{"formula": "α-cristobalite SiO2(101) with 4.9 single silanols per nm²", "case": "gain peak (mostly the C-O stretch of CO bonded to Mo; the highest in wavenumber of 4 such) in the infrared difference spectrum (after less before, reacting groups only, field normal to the surface, 20 cm-1 line width) of the step Mo(CO)6 → Mo(CO)5* + CO, 1.6 nm² cell", "xc": "r²SCAN+rVV10", "remark": "such values missed their lab check in r2SCAN+rVV10; the product may have lower forms", "ω_harm [1/cm]": 2137}
{"formula": "Si(100)-(2×1), with one NH2 and one H on each dimer, and every NH2 on the same side of the row", "case": "gain peak (mostly the antisymmetric N-H stretch of NH2 bonded to Si) in the infrared difference spectrum (after less before, reacting groups only, field normal to the surface, 20 cm-1 line width) of the step N-H* + SiMe3(NMe2) → N-SiMe3* + HNMe2, 1.2 nm² cell", "xc": "r²SCAN+rVV10", "remark": "the product may have lower forms", "ω_harm [1/cm]": 3549}